First-principles data

B2 RuAl [Pm-3m], -4.5% uniaxial strain along [111] by r2SCAN+rVV10 → product of resistivity and electron mean free path in the ab plane 5.545 10⁻¹⁶ Ω m², ρλ along the c-axis 5.519 10⁻¹⁶ Ω m², strain energy per atom 34.43 meV/atom, uniaxial stress (tension positive) -19.73 GPa
V$_{2}$Al [I4/mmm, tetragonal] by r2SCAN meta-GGA → product of resistivity and electron mean free path in the ab plane 7.752 10⁻¹⁶ Ω m², ρλ along the c-axis 40.39 10⁻¹⁶ Ω m²
HfTi$_{2}$InB [P4/mmm, tetragonal] by DFT (PBEsol) → product of resistivity and electron mean free path in the ab plane 15.66 10⁻¹⁶ Ω m², ρλ along the c-axis 14.72 10⁻¹⁶ Ω m², Voigt-Reuss-Hill Poisson ratio ν$_{VRH}$ 0.210, polycrystalline longitudinal sound velocity 5.755 km/s, isotropic aggregate V$_{S}$ 3.485 km/s, θ$_{D}$^el 447.6 K
LaIrGe$_{2}$Si [I4mm, tetragonal] by DFT (PBEsol) → product of resistivity and electron mean free path in the ab plane 21.28 10⁻¹⁶ Ω m², ρλ along the c-axis 15.66 10⁻¹⁶ Ω m², Voigt-Reuss-Hill Poisson ratio ν$_{VRH}$ 0.284, polycrystalline longitudinal sound velocity 4.752 km/s, isotropic aggregate V$_{S}$ 2.609 km/s, θ$_{D}$^el 324.8 K
NbRh$_{2}$Al [P4/mmm, tetragonal] by r2SCAN meta-GGA → product of resistivity and electron mean free path in the ab plane 8.299 10⁻¹⁶ Ω m², ρλ along the c-axis 8.636 10⁻¹⁶ Ω m²
LaAgNiZn [R3m, rhombohedral], fixed LaRhNiZn cell by r2SCAN meta-GGA → product of resistivity and electron mean free path in the ab plane 10.72 10⁻¹⁶ Ω m², ρλ along the c-axis 23.70 10⁻¹⁶ Ω m²
AgSn [I4$_{1}$/amd, tetragonal] by r2SCAN meta-GGA → product of resistivity and electron mean free path in the ab plane 12.05 10⁻¹⁶ Ω m², ρλ along the c-axis 9.583 10⁻¹⁶ Ω m²
LaYGa$_{2}$Si$_{2}$ [P$\bar{3}$m1, trigonal] by DFT (PBEsol) → product of resistivity and electron mean free path in the ab plane 30.03 10⁻¹⁶ Ω m², ρλ along the c-axis 45.40 10⁻¹⁶ Ω m², Voigt-Reuss-Hill Poisson ratio ν$_{VRH}$ 0.216, polycrystalline longitudinal sound velocity 5.277 km/s, isotropic aggregate V$_{S}$ 3.176 km/s, θ$_{D}$^el 382.5 K
TiN, under biaxial strain of +1.5% in the (001) plane by r2SCAN meta-GGA → product of resistivity and electron mean free path in the ab plane 6.194 10⁻¹⁶ Ω m², ρλ along the c-axis 5.996 10⁻¹⁶ Ω m², strain energy per atom 9.025 meV/atom, mean in-plane normal stress in the tension-positive convention 9.625 GPa
B11 TiAu by DFT (PBEsol) → product of resistivity and electron mean free path in the ab plane 11.17 10⁻¹⁶ Ω m², ρλ along the c-axis 25.91 10⁻¹⁶ Ω m²
BaAg$_{2}$Ga [R$\bar{3}$m, rhombohedral] by DFT (PBEsol) → product of resistivity and electron mean free path in the ab plane 11.30 10⁻¹⁶ Ω m², ρλ along the c-axis 49.12 10⁻¹⁶ Ω m², Voigt-Reuss-Hill Poisson ratio ν$_{VRH}$ 0.322, polycrystalline longitudinal sound velocity 3.203 km/s, isotropic aggregate V$_{S}$ 1.642 km/s, θ$_{D}$^el 185.8 K
LaYAgCu [P4mm, tetragonal] by r2SCAN meta-GGA → product of resistivity and electron mean free path in the ab plane 11.17 10⁻¹⁶ Ω m², ρλ along the c-axis 17.57 10⁻¹⁶ Ω m²